{"formula": "OsSi₂P₄", "sg": "No. 9", "xc": "an optimally tuned hybrid (PBE-based)", "tuned fraction of short-range exact exchange [%]": 9.9, "Wannier spread Ω of the orbital used for tuning [Å²]": 2.40}
{"formula": "PbAlSbO6", "sg": "P312", "xc": "DFT-HSE06", "calculated energy band gap [eV]": 3.2}
{"formula": "Ag₃YSi₂O₇", "sg": "No. 176", "xc": "DFT-r2SCAN", "hole polaron level depth (ε_pol − E_VBM) [eV]": 2.28, "stabilisation energy of the self-trapped hole relative to the delocalised hole [eV]": 1.20}
{"formula": "Al₄Nb₁₂SiC₆P", "sg": "No. 174", "xc": "DFT-r2SCAN", "K0 [GPa]": 193}